compound  symmetry  case  functional  remark  energy of formation [eV]
monoclinic In3GaAl2N6  Cm  neutral Ga antisite on the In site (Ga_In) (site 1 of 3), 36 atoms per supercell, pure elements as reference  PBE  -  -1.14
TaWSSe3  P3m1  neutral Se-on-W antisite, 24-atom cell, from the pure elements  SevenNet-0 (machine-learned potential)  doubtful: it includes the strain energy of another functional's geometry  4.04
chalcopyrite copper indium diselenide  I-42d  neutral Cu antisite on the Se site (Cu_Se), 32 atoms per supercell, pure elements as reference  MACE-MPA-0 (machine-learned potential)  -  2.45
tetragonal strontium titanate  -  neutral Ti antisite on the Sr site (Ti_Sr), 40 atoms per supercell, pure elements as reference  r2SCAN  doubtful: it includes the strain energy of another functional's geometry  3.96